When the Zn–S complex (ZnSi–SSi) in elemental silicon (Si) (charge +1, spin 1/2, about Cs symmetry, nucleus: S with 3 Si at 2.34 to 2.35 Å and 1 Zn at 2.59 Å, part of the defect, 4.03 Å from the atom with the most spin) is calculated with r2SCAN on HSE06 geometries (remark: probably depends on the cell's size; the isotropic part lacks core polarization), the isotropic hyperfine parameter a for ³³S is -0.10 MHz and the b(³³S) [A∥ = a + 2b] is 0.58 MHz.
We ran HSE06 hybrid DFT on Al on Hf's site next to S on O's site in monoclinic HfO2 (P21/c) (charge 0, spin 1/2, on the O site with 3 Hf at a mean 2.08 Å, about C1 symmetry, nucleus: S with 1 Al at 2.25 Å, 1 O at 2.28 Å and 3 Hf at 2.56 to 3.02 Å, part of the defect and with the most spin) (remark: this charge is never the stable one; the isotropic part lacks core polarization) and found that its isotropic hyperfine parameter a for ³³S is 54.7 MHz and its b(³³S) [A∥ = a + 2b] is 48.3 MHz.